Simulation summary

According to DFT (PBE), FeMnSSe [R3m, no. 160] (lattice parameters set to MgMnSSe values) has a density of states within about 0.2 eV of the Fermi level of 0.929 states/eV per atom, a mean Fermi velocity of 2.568 10⁵ m/s, a spin polarisation near the Fermi level of -41.85 % and a largest spin moment on one atom of 4.174 μB.

At the DFT (PBE) level, Na4CuTl3 [P-4m2, no. 115] shows a density of states within about 0.2 eV of the Fermi level of 0.393 states/eV per atom.